First-principles data

1. α-quartz silicon(IV) oxide, hafnium dopant on a silicon site neighboring an oxygen interstitial, charge 0, atom: O with 1 O at 1.54 Å, 1 Si at 1.69 Å and 1 Hf at 2.14 Å, bonded to the defect's own O: r2SCAN meta-GGA net Bader charge on O in the ground state -0.87 e, O Bader charge variation ΔQ with respect to the perfect lattice 0.75 e
2. (0001)-oriented α-Al2O3 with its surface hydroxylated to 15.3 bridging OH per nm², surface O atom (bonded to 2 Al, and to Ta of the adsorbate; level with the adsorbate-free surface's top heavy atom) beside the adsorbed product of the step O-H* + TaCl5 → O-TaCl4* + HCl, areal coverage of 0.73 per square nanometer: r2SCAN on r2SCAN+rVV10 geometries (remark: the product may have lower forms) net Bader charge of the oxygen atom in the ground state -1.34 e, atoms-in-molecules (AIM) charge on O with the core vacancy present and its charge counted -0.83 e